DFT results

InAlPBi (space group R3m, rhombohedral)
functional: MACE-MPA-0 (machine-learned potential)
volume: 29.5 A^3/atom